monoclinic LiMn2O4 (space group C2/m, no. 12)
functional: r2SCAN+U
mh at 24° to the (001) plane normal: 1.1 m_e
effective hole mass parallel to b: 3.5 m_e
m*h (4° off [10−1]): 20 m_e

Na3Sb3O6(AsO4)2 (space group P21/c)
functional: r²SCAN
effective hole mass parallel to b: 1.6 m_e
hole eff. mass (c direction): 2.7 m_e